DFT results

When TlIn3Ga4C6 [Pm] is calculated with OFR2 (remark: doubtful: it includes the strain energy of another functional's geometry), the ΔE_mix vs. Pm In3Ga5C6 and Pm Tl5In3C6 is 20.93 meV atom⁻¹. We ran OFR2 on Tl3In3Ga2C6 [Pm] (remark: doubtful: it includes the strain energy of another functional's geometry) and found that its ΔE_mix vs. Pm In3Ga5C6 and Pm Tl5In3C6 is 41.35 meV atom⁻¹.